Calculations on plasma-free ALD of Pt metal on Pt(111) by successive pulses of Pt(CH3)2(CO)2, CH3CH2I and H2 (doses: 10 Pa for 2 s then 100 Pa for 10 s then 100 Pa for 10 s, with 5 s purges) with a mean-field microkinetic model on optB88-vdW//rev-vdW-DF2 (worse than guessing on published processes) (remark: this model missed its lab check; the model has no sink for the precursor's carbon, so any that stays limits growth; unlimited, CVD-like growth from an endless supply of gas, with solid C favoured) yield a net growth per cycle (GPC) of Pt at 200 °C of 160 atoms/nm², a net growth per cycle (GPC) of Pt at 300 °C of 6000 atoms/nm² and a net growth per cycle (GPC) of Pt at 400 °C of 71000 atoms/nm².